Calculated properties

We ran PBE on a neutral Si vacancy (site 3 of 4) in SiO2 (P1) (24-atom cell) and found that its net spin moment of the cell is 1.996 μB and its largest spin moment on one atom is 0.643 μB. We ran PBEsol on RuVO4 (P21/c) and found that its formation energy is -1.65 eV/atom. We ran LDA on the (100) monoclinic HfTi5N6 surface (C2/m) (13.5 Å thick) and found that its surface energy is 3.21 J/m2. When the (10-10) wurtzite boron phosphide surface (P63mc) (8.3 Å thick) is calculated with PBE+D3(BJ) (remark: doubtful: it includes the strain energy of another functional's geometry), the surface energy is 1.91 J/m2.